DFT results

Compound, Symmetry, Method, Result
trigonal KBi(SO4)2, P-3, r2SCAN meta-GGA, volumetric mass density 3.95 g/cm3; energy above the convex hull of competing phases 37 meV/atom; cohesive energy 4.28 eV/atom
orthorhombic Cs3LaOBr4, Immm, r2SCAN meta-GGA, average volume per atom 35.3 Å3/atom